rock-salt BrLi (space group Fm-3m, #225) by r2SCAN -> mass per unit volume 3.50 g/cm^3, energy above the convex hull of competing phases 7 meV/atom, atomisation energy per atom 3.19 eV per atom [experiment: density 3.464 g/cm³ (NaCl structure), cohesive energy 622.48 kJ/mol (standard enthalpy of atomisation at 298 K)]
GeLuRh (space group Pnma, #62) by r2SCAN+rVV10 -> net magnetic moment μ 0.00 μB/atom
enargite-type Cu<sub>3</sub>PSe<sub>4</sub>, P interstitial by the study of a defect (r2SCAN, against HSE06's band edges) -> E<sub>form</sub> (mid-gap Fermi level, growth conditions favoring the defect) 1.55 eV, interstitial formation energy at mid-gap (elemental reference) 1.44 eV
D011 Al<sub>3</sub>Ni by r2SCAN, from the Fermi surface -> average plasma frequency ω<sub>p</sub> 4.85 eV
PdPt<sub>4</sub>(017) surface (space group Immm, #71) by r2SCAN -> surface energy γ 1.74 J/m²
VCd7Si8As4P12 (space group P1) by HSE06 -> computed band gap 1.64 eV
β-MgMoO4 (space group C2/m), O vacancy by the study of a defect (r2SCAN, against HSE06's band edges) -> O vacancy formation energy under O-poor conditions with the Fermi level at mid-gap 1.33 eV
CuGaHg<sub>2</sub>S<sub>4</sub> (space group I-42m, #121) by r2SCAN+rVV10 -> formation energy per atom -0.44 eV per atom
Mg3ZnS4 (space group P-43m) by HSE06 -> computed band gap 4.16 eV
ordered AlSb<sub>0.5</sub>As<sub>0.5</sub> (space group I-42d, #122) by HSE06 with spin-orbit coupling -> HSE06+SOC band gap 1.68 eV, spin-orbit split-off energy Δ<sub>SO</sub> (HSE06) 0.530 eV, HSE06 spin-splitting energy ΔE at the VBM 0.000 meV, linear spin-splitting coefficient at the valence band maximum (HSE06) 0.07 eV Å, Rashba-like share of the spin pattern at the top of the valence band (HSE06 hybrid functional) 0.00 %, single-axis spin fraction at the valence band edge in HSE06 51 %
InS (space group I4/mmm, #139) by HSEsol -> net magnetic moment μ 0.00 μB/atom
Co<sub>14</sub>Pd (space group P4<sub>2</sub>/mnm, #136) by r2SCAN -> minimum anti-site pair energy -0.80 eV
(NH4)8Ge(TeBr6)3Br6 (space group Pm-3m), start: r²SCAN by GW (G0W0 from r2SCAN) -> computed band gap 2.92 eV
Cu2SiTe3 (space group Cc), (010) surface by HSE06, as a correction to r2SCAN+rVV10 (remark: a learned potential puts a cut that couldn't be used 0.06 J/m² lower) -> IP (HSE06) 4.92 eV, E<sub>vac</sub> − E<sub>C</sub> (HSE06) 4.04 eV
Bi<sub>2</sub>Se<sub>5</sub>Sr<sub>2</sub> (space group P-3m1, #164) by vdW-DF-cx -> mass per unit volume 6.26 g/cm^3, energy above the convex hull of competing phases 31 meV/atom
Lu<sub>3</sub>O<sub>7</sub>Sb (space group Cmcm, #63) by r2SCANh -> computed band gap 4.52 eV
ordered InSb<sub>0.5</sub>P<sub>0.5</sub> (space group I-42d, #122) by r2SCAN+rVV10 -> hydrogenic donor ionization energy E<sub>D</sub> 2.3 meV, orbit radius of a donor electron in the hydrogenic model 205.2 angstrom, ε<sub>static</sub> (point-charge screening) 15.1
Nb36CrSi23 (space group Pmm2), (101) surface, no spin by PBEsol -> surface energy γ 2.57 J/m²
Au<sub>2</sub>O<sub>7</sub>Se<sub>2</sub>(010) surface (space group Pcca, #54) by r2SCAN+rVV10 -> surface energy γ 0.14 J/m²
C6Te2F12 (space group P21/c) by HSE06 -> computed lowest direct bandgap 3.02 eV, computed band-gap energy (incl. SOC) 3.00 eV
Ag2Al2TeSe3 (space group C2) by r2SCAN -> V/N 26.0 Å³ per atom
Ba<sub>8</sub>Cr<sub>7</sub>F<sub>40</sub>Lu (space group P1, #1) by r2SCAN+U -> V/N 14.2 Å³ per atom
Nb<sub>4</sub>NiSi(101) surface (space group P4/mcc, #124), non-spin-polarized by r2SCAN -> WF 4.04 eV
GaS<sub>2</sub>Te<sub>3</sub>Y<sub>6</sub> (space group C2/m, #12) by r2SCAN+rVV10 -> mass per unit volume 5.65 g/cm^3, energy above the convex hull of competing phases 13 meV/atom, atomisation energy per atom 5.28 eV per atom, density of states at the Fermi energy 0.39 per eV per atom
Fe2Ga5 (space group P4/mbm) by r2SCAN -> maximum local magnetic moment 2.52 μB, μ_0M_s 0.00 T, abs(P(E<sub>F</sub>)) 0.00 %, min(E<sub>non</sub>-FM) − E<sub>FM</sub> -27 meV per magnetic atom
IrO<sub>4</sub>Ti (space group Cmmm, #65), interstitial F atom by r2SCAN -> binding energy of a single interstitial F atom -0.42 eV, partial atomic volume of a single added F atom 2.2 Å3, net spin moment change of the simulation cell after inserting one fluorine atom 0.14 μB
LaO<sub>16</sub>Ti<sub>7</sub> (space group Immm, #71) by r2SCANh -> formation energy per atom -3.21 eV per atom
CaLi<sub>2</sub>O<sub>4</sub>Si(001) surface (space group I-42m, #121) by r2SCAN -> energy change upon H<sub>2</sub>O adsorption on a metal or metalloid ion -1.38 eV, energy change upon NH<sub>3</sub> adsorption on a metal or metalloid ion -0.96 eV, adsorption energy difference (H<sub>2</sub>O minus NH<sub>3</sub>) at a metal or metalloid cation site -0.42 eV
Au<sub>7</sub>Ba<sub>12</sub>Mg (space group R-3, #148) by r2SCAN -> net magnetic moment μ 0.00 μB/atom
GaPt<sub>3</sub>Sc<sub>4</sub> (space group R3m, #160) by r2SCAN -> net magnetic moment μ 0.00 μB/atom
InZr (space group P4/mmm, #123) by r2SCAN -> V/N 21.9 Å³ per atom
BeCu<sub>2</sub>SiTe<sub>4</sub>(102) surface (space group I-4, #82) by r2SCAN+rVV10 (remark: may be polar) -> surface energy γ 0.61 J/m²